Computed values

At the DFT-r2SCAN level, the ordered Hg$_{0.5}$Mg$_{0.5}$Te (11$\bar{2}$0) surface in R3m, No. 160 (4.6 Å thick film) shows a theoretical energy band gap of 2.28 eV.

At the DFT-PBEsol level, the Mg$_3$WRh$_4$ (100) surface in I4/mmm, No. 139 (4.3 Å thick film) shows a theoretical energy band gap of 0.00 eV.